When FrCs3H4O4 in P1 is calculated with DFT-r2SCAN, the energy of formation is -1.39 eV per atom.
When substitutional titanium on the niobium site (Ti_Nb) (site 4 of 4) in ordered Ta0.5Nb0.5N in P3m1, #156 (8.33% Ti-doped) is calculated with DFT-PBEsol, the density of states within about 0.4 eV of the Fermi level is 0.220 states/eV per atom.